r²SCAN+U predicts that MgCoP4O12 (space group C2/c) has an incompressibility of 69 GPa. r²SCAN predicts that Ta4CrMn3 (space group P4/mmm) has a N(EF) of 0.32 per eV per atom. r²SCAN gives CoRh2Pt9 (space group P4/mmm) an elastic shear modulus of 87.3 GPa, an elastic modulus (E) of 235 GPa, a Poisson's ratio (μ) of 0.35, a volumetric mass density of 18.9 g/cc, a B of 256 GPa and a universal anisotropy index A^U of 0.22. r²SCAN predicts that LiCu5F12 (space group Cmmm) has a Bader volume averaged over Li sites of 3.0 Å^3, a Bader volume averaged over Cu sites of 8.3 Å^3 and a Bader volume averaged over F sites of 13.0 Å^3.